Calculated properties

[PBE+D3(BJ)] ZrSnS3Se [P3m1]: calculated minimum vertical band gap = 1.282 eV
[HSE06@PBE] CsKBrI [P4mm]: calculated minimum vertical band gap = 5.027 eV
[GLLB-SC] HfTi3O8 [Cmmm], biaxial ε∥ = +0.5%, (001) plane: calculated minimum vertical band gap = 4.109 eV
[PBEsol+D3] Pb2CdI6 [P3m1]: calculated minimum vertical band gap = 2.156 eV